r²SCAN on r²SCAN+rVV10 geometries predicts that an O atom (bonded to N) of intact adsorbed N2O on am-HfO$_{2}$ with a surface OH concentration of 6.7 per nm² (surface coverage 0.84 nm⁻²) (remark: one small patch, and a learned potential made the glass; less sure, as electrons probably drifted into a level that the hole pulls down) has a QTAIM charge of O in the presence of the core hole, including the hole's charge of -0.24 e and an adsorbate's uptake of Bader electrons in response to core ionisation (overstates the charge transfer) of 0.26.

r²SCAN predicts that a native O interstitial (O$_\text{i}$) in alpha-Al$_{2}$O$_{3}$ (defect charge of 0) has an avg. Bader charge (2 O sites, 2.4 Å from defect center) of -1.67 e, a Bader charge of one O atom 2.5 Å from the defect center of -1.67 e, a Bader charge of one Al atom 2.5 Å from the defect center of 2.51 e, an avg. Bader charge (2 O sites, 2.6 Å from defect center) of -1.67 e, a Bader charge of one Al atom 2.7 Å from the defect center of 2.51 e and a Bader charge of one Al atom 2.8 Å from the defect center of 2.51 e.

r²SCAN on r²SCAN+rVV10 geometries predicts that a surface O atom (bonded to Si, and to Al of the adsorbate; 0.3 Å below the adsorbate-free surface's top heavy atom) beside the adsorbed product of the step O-AlMe2* + NH3 → O-AlMe(NH2)* + CH4 (earlier: AlMe3 monomer binds at O-H and loses Me as CH4) on (101)-oriented α-cristobalite SiO$_{2}$ with a single-silanol surface concentration of 4.9 × 10¹⁴ cm⁻² (surface coverage 0.61 nm⁻²) (remark: the product may have lower forms) has a ground-state Bader charge of O of -1.63 e and a QTAIM charge of O in the presence of the core hole, including the hole's charge of -0.89 e.